Calculated properties

We ran HSE on Cr7Ge (space group Pm-3) and found that its calculated band gap is 0.00 eV.